BCo2Fe (space group Pnma, No. 62) by DFT (r2SCAN) => mass per unit volume 8.05 g/cc, formation energy ΔEcp relative to the most competing phases 74 meV/atom, cohesive energy 5.26 eV atom⁻¹, electronic DOS g(EF) 0.59 per eV per atom
Au5CaSc4 (space group P4/mmm, No. 123) by DFT (r2SCAN) => mass per unit volume 9.94 g/cc, formation energy ΔEcp relative to the most competing phases 8 meV/atom, cohesive energy 4.38 eV atom⁻¹, electronic DOS g(EF) 0.56 per eV per atom
GaPtZn (space group P42/mmc, No. 131) by MS2 => mass per unit volume 10.79 g/cc, electronic DOS g(EF) 0.38 per eV per atom
TiV2O7 (space group Pa-3) by r²SCAN+U => mass per unit volume 2.76 g/cc, formation energy ΔEcp relative to the most competing phases -17 meV/atom
BaS3Te (space group Pnma, No. 62) by r²SCAN+rVV10 => mass per unit volume 4.25 g/cc, formation energy ΔEcp relative to the most competing phases -32 meV/atom, cohesive energy 3.86 eV atom⁻¹
Ir2Nd (space group Fd-3m, No. 227) by DFT (PBEsol) => mass per unit volume 16.02 g/cc, formation energy ΔEcp relative to the most competing phases -145 meV/atom, electronic DOS g(EF) 0.47 per eV per atom
As2CaCd2 (space group P-3m1, No. 164) by DFT (r2SCAN) => mass per unit volume 5.69 g/cc, formation energy ΔEcp relative to the most competing phases -86 meV/atom, cohesive energy 2.74 eV atom⁻¹; vs experimental value: density 5.74 g/cm³ (CaAl2Si2 type, X-ray density, X-ray diffraction)
B2 NiGa (space group Pm-3m) by DFT (PBEsol) => mass per unit volume 8.99 g/cc, formation energy ΔEcp relative to the most competing phases 37 meV/atom, electronic DOS g(EF) 0.42 per eV per atom
gamma-Ca2SiO4 (space group Pnma) by DFT (r2SCAN) => mass per unit volume 2.98 g/cc, formation energy ΔEcp relative to the most competing phases -24 meV/atom, cohesive energy 6.21 eV atom⁻¹; vs experimental value: density 2.97 g/cm³ (γ (shannonite))
Ca3Ge3In2O12 (space group Ia-3d, No. 230) by DFT (r2SCAN) => mass per unit volume 5.04 g/cc, formation energy ΔEcp relative to the most competing phases -52 meV/atom, cohesive energy 5.25 eV atom⁻¹
OTl2 (space group R-3m, No. 166) by optB86b-vdW => mass per unit volume 10.13 g/cc, formation energy ΔEcp relative to the most competing phases -85 meV/atom; vs experimental value: density 10.36 g/cm³ (rhombohedral)
Cu5O10P2 (space group P-1, No. 2) by r²SCAN+U => mass per unit volume 4.76 g/cc
GeMg31P32Ru32 (space group Cm, No. 8) by DFT (PBEsol) => mass per unit volume 6.04 g/cc, formation energy ΔEcp relative to the most competing phases 11 meV/atom, electronic DOS g(EF) 0.42 per eV per atom
HgIn (space group R-3m, No. 166) by r²SCAN+rVV10 => mass per unit volume 10.54 g/cc, formation energy ΔEcp relative to the most competing phases -9 meV/atom, cohesive energy 1.72 eV atom⁻¹, electronic DOS g(EF) 0.41 per eV per atom
Ni24Ge8N (space group P4/mmm), no spin by DFT (r2SCAN) => mass per unit volume 9.18 g/cc, cohesive energy 4.62 eV atom⁻¹, electronic DOS g(EF) 0.46 per eV per atom
Rb2SnTe5 (space group I4/mcm, No. 140) by r²SCAN+rVV10 => mass per unit volume 5.24 g/cc, formation energy ΔEcp relative to the most competing phases -24 meV/atom, cohesive energy 2.84 eV atom⁻¹; vs experimental value: Rb2SnTe5 (tetragonal): density 5.31 g/cm³ (X-ray density)
InSb2Te (space group P4/mmm, No. 123) by r²SCAN+rVV10 => mass per unit volume 6.91 g/cc, formation energy ΔEcp relative to the most competing phases 74 meV/atom, cohesive energy 2.83 eV atom⁻¹, electronic DOS g(EF) 0.48 per eV per atom
CuGa2Te4 (space group I-4, No. 82) by r²SCAN+rVV10 => mass per unit volume 5.91 g/cc, formation energy ΔEcp relative to the most competing phases 38 meV/atom, cohesive energy 3.15 eV atom⁻¹, electronic DOS g(EF) 0.51 per eV per atom
IrO4Pd (space group P2/m, No. 10) by DFT (r2SCAN) => mass per unit volume 9.39 g/cc, formation energy ΔEcp relative to the most competing phases -20 meV/atom, cohesive energy 4.48 eV atom⁻¹, electronic DOS g(EF) 0.12 per eV per atom
CaSnF6 (space group R-3) by r²SCAN+U => mass per unit volume 3.31 g/cc
BaGa3Li2 (space group Cmcm, No. 63) by DFT (r2SCAN) => mass per unit volume 4.73 g/cc, formation energy ΔEcp relative to the most competing phases 43 meV/atom, cohesive energy 2.69 eV atom⁻¹, electronic DOS g(EF) 0.37 per eV per atom
Y3Zn11 (space group Immm, No. 71) by DFT (r2SCAN) => mass per unit volume 6.71 g/cc, formation energy ΔEcp relative to the most competing phases -1 meV/atom, cohesive energy 2.42 eV atom⁻¹, electronic DOS g(EF) 0.41 per eV per atom
ordered Hf0.25Ti1.75Si2O7 (space group C2, No. 5) by r²SCAN+U => mass per unit volume 3.98 g/cc, formation energy ΔEcp relative to the most competing phases 28 meV/atom
Ag2MgSiSe2S2 (space group C2) by DFT (r2SCAN) => mass per unit volume 4.36 g/cc, formation energy ΔEcp relative to the most competing phases 66 meV/atom, cohesive energy 3.57 eV atom⁻¹